Calculated properties

PBEsol gives a neutral lead monovacancy (V_Pb) (site 1 of 6) in ordered Pb3CdSe0.5Te3.5 (Pm, no. 6) (simulation box of 32 atoms) a computed widest gap near the Fermi level of 0.418 eV and a computed gap between filled and empty levels of 0.000 eV.